Pb2ZrGeO6 (I4mm, no. 107), N_O (site 3 of 3), 8.33% N-doped by PBE => net spin moment of the cell 1 μB, largest spin moment on one atom 0.863 μB
InAlPAs (R3m, no. 160), Si_P (next to 1 Al and 3 In), 1 in every 8 substituted by PBEsol => lattice constant a 4.074 Å, lattice constant c 40.40 Å, mean distance from the doped site to its 4 nearest neighbours 2.496 Å, change in volume per atom 0.442 %
Bi4Sb4Se7STe4, sheet by HSE06@PBE => calculated band gap 1.42 eV
Cs2SiF6 (Fm-3m, no. 225) by HSE06@PBE => calculated smallest direct gap 9.383 eV
Nb4AlC3 (P6_3/mmc, no. 194), Ga_Al, 16.7% Ga-doped by rev-vdW-DF2 => density of states within about 0.4 eV of the Fermi level 0.299 states/eV per atom
MoAl5 (P6_322, no. 182), V_Al^0 (site 3 of 3), 36-site supercell, μ_Al at the Al-rich limit by r²SCAN => formation energy 2.23 eV
WMoGeSi3 (P4mm, no. 99), (110) face, 9.2 Å thick film by PBE => mean distance to the nearest neighbour 2.542 Å, distance between the film's outermost nuclei 7.305 Å, shortest distance between two atoms 2.472 Å
CdHgZnS3 (P3m1, no. 156) by Stillinger-Weber (force field) => volume 23.1 Å³ per atom
Cd2AlIn3O8 (R-3m) by revTPSS => calculated band gap 1.07 eV
PdSe2 (Pa-3), (001) surface, 12.4 Å film by LDA (remark: doubtful: it includes the strain energy of another functional's geometry) => surface energy 0.64 J/m²
Mo2S3Te (Cm, no. 8), 2D slab, thickness 1 layer by PBE+D3(BJ) => electron affinity 3.86 eV
Li2ZnGeO4 (C2/m, no. 12) by rigid-ion Morse (force field) => volume 8.8 Å³ per atom
WZ AlAs, (11-20) face, 12.0 Å thick film by PBE+D3(BJ)-ATM => surface energy 0.86 J/m²
CrB-type SrSi (Cmcm, no. 63) by PBEsol => density of states within about 0.2 eV of the Fermi level 0.393 states/eV per atom
Na3AlGeSe (Ima2) by PBEsol => calculated band gap 0.38 eV
HfSeS, 2D slab by optB88-vdW => electron affinity 5.34 eV
HfTi3O8 (Cmmm, no. 65) by WC => formation energy -3.39 eV per atom
LiGaS2 (P3m1), (11-20) surface, 11.4 Å film by PBEsol => ionization potential 5.86 eV
β-GaS (P63/mmc), sheet, 1 layer by r2SCAN+D3(BJ)-ATM => mean electron effective mass 0.51 electron masses
LiInS2 (R3m, no. 160) by PBE+D3 => mean electron effective mass 0.38 electron masses
AuAlTe2 (R3m, no. 160) by PBEsol => calculated band gap 0.00 eV
ZnSiSb2 (P3m1, no. 156), (11-20) face, 8.6 Å thick film by PBE => surface energy 0.34 J/m²
NaMnH4 (Cmmm), (010) surface, 10.2 Å film by PBEsol => net magnetic moment 0.47 μB per atom
Ge2SiC3 (Cm, no. 8), (010) face, 9.6 Å thick film by PBE => mean distance to the nearest neighbour 1.739 Å, distance between the film's outermost nuclei 8.748 Å, shortest distance between two atoms 1.311 Å